Sc3Pd2Al3Si (space group P-62m, hexagonal) / PET-OMAD-S (machine-learned potential) / shear modulus (Hill average) 50.54 GPa / Young's modulus (Hill average) 130.6 GPa / elastic constant C11 175.0 GPa / elastic constant C12 65.43 GPa / elastic constant C13 84.33 GPa / elastic constant C33 129.8 GPa
LaYMn2Ru2P4 (space group C222) / MACE-MPA-0 (machine-learned potential) / volume 16 Å³ per atom
Rb2ZrF4Cl2 (space group C2/m, monoclinic) / r²SCAN / lowest optical phonon at the zone centre (negative if imaginary) 31.23 cm⁻¹ / mean electronic relative permittivity 2.333 / long-wavelength refractive index (mean over directions) 1.527
CoSnCl5F (space group P1, triclinic) / PBEsol / shear modulus (Hill average) 20.52 GPa / Young's modulus (Hill average) 50.59 GPa / highest zone-centre vibration of the computed cell 385.0 cm⁻¹ / largest spin moment on one atom 2.436 μB / energy of mixing from CoSnF6 and CoSnCl6 in the R-3 structure 31.75 meV/atom / Poisson's ratio (Hill average) 0.232
Ag4OSe (space group P4mm) / PBEsol (remark: doubtful: the gap is so narrow that the bands may be inverted) / hole mass (harmonic mean over directions) 0.453 m_e
RuIr (space group P3m1, trigonal) / LDA (remark: doubtful: it includes the strain energy of another functional's geometry) / energy of formation 0.0 eV per atom
Cu2InGaS4 (space group I-4, tetragonal), lattice fixed to that of Cu2InGaSe4 / HSE06 / computed smallest direct gap 1.194 eV
RbCl2F (space group P4/mmm, tetragonal), -0.5% axial strain in the [100] direction / LDA / computed smallest direct gap 2.204 eV
CaCu2SiS2Se2 (space group Fmm2, orthorhombic) / HSE06 / energy of formation -0.9 eV per atom
TaRuCo (space group P63/mmc), at 9 GPa / r²SCAN / lattice constant a 4.182 Å / lattice constant c 5.227 Å / density 14.30 g/cm³ / mean distance to the nearest neighbour 2.481 Å / shortest distance from Ru to its first shell of neighbours 2.613 Å / longest distance from Ru to its first shell of neighbours 2.746 Å
LaBiO3 (space group R-3), at 2 GPa / HSE06 / computed band gap 4.0 eV
VGe2 (space group I4/mmm, tetragonal) / PBEsol+DMFT / largest lasting moment of a d shell in the paramagnet 0.220 μB / largest instantaneous moment of a d shell 1.902 μB / mass enhancement of the quasiparticles 1.249
TiAlC2 (space group P4/mmm, tetragonal) / PBEsol / density 4.179 g/cm³ / mean distance to the nearest neighbour 2.138 Å / lattice constant a 3.023 Å / lattice constant c 4.299 Å / mean distance from the Ti site to its 6 nearest neighbours 2.142 Å
NaAl2S3I (space group Cm, monoclinic), -2.25% biaxial strain parallel to (001) / mBEEF (remark: doubtful: the cell may not be fully relaxed) / volume 26 Å³ per atom
WTaRh6 (space group P-6m2) / HSE06 (remark: doubtful: it includes the strain energy of another functional's geometry) / energy of formation -0.6 eV per atom
Zr3In (space group Pm-3n) / LDA / density of states within about 0.2 eV of the Fermi level 1.170 states/eV per atom
TaNbMoP3 (space group R3) / r2SCAN+SOC / energy of formation -0.9 eV per atom
Rb2Li2CaZnSe4 (space group C222, orthorhombic) / PBEsol (remark: without LO-TO splitting) / top optical phonon 400 cm⁻¹
ZrMoSi4C6 (space group Pmm2, orthorhombic) / SCAN (remark: doubtful: it includes the strain energy of another functional's geometry) / energy of formation -0.1 eV per atom
Cd2Mg2SeTe3 (space group P3m1), +4.5% shear strain between [1-100] and [11-20] / PBEsol / lowest optical phonon at the zone centre (negative if imaginary) 22.20 cm⁻¹
VGeO4 (space group I-4), -3% uniaxial strain along [001], other dimensions held / MS-PBEl / net moment 0.2 μB per atom
HgZn4S5 (space group I-4, tetragonal) / r²SCAN / mean electron mass 0.18 electron masses
Zr3MnO (space group Pm-3m, cubic) / r²SCAN (remark: without LO-TO splitting) / top optical phonon 513 cm⁻¹
BaAg3Pb (space group I4mm) / PBEsol / computed band gap 0.0 eV
Ti2MnVPt4 (space group Cmmm) / HISS / computed band gap 0.0 eV
Cu2In2SO3 (space group Cm) / SevenNet-0 (machine-learned potential) / lowest optical phonon at the zone centre (negative if imaginary) 64.79 cm⁻¹
Sc2Cl2IBr3 (space group P1, triclinic) / rVV10 / computed band gap 2.3 eV
Cu2In4SbPSe4 (space group C222) / BEEF-vdW (remark: without LO-TO splitting) / top optical phonon 284 cm⁻¹
pseudocubic Si3P4 (space group P-43m, cubic) / PBEsol / lowest optical phonon at the zone centre (negative if imaginary) 141.5 cm⁻¹
NbVN2 (space group Imm2, orthorhombic), +2.4% axial strain in the [001] direction / PBEsol (remark: doubtful) / electron-phonon coupling constant λ 0.095 / electrons' mean free path at 300 K 19.12 nm
NaBaP (space group P-62m, hexagonal) / r²SCAN / hole mass (harmonic mean over directions) 0.365 m_e
1T-VSe2 (space group P-3m1, trigonal), +0.8% biaxial strain parallel to (0001) / HSE06+D3(BJ) / net moment 0.3 μB per atom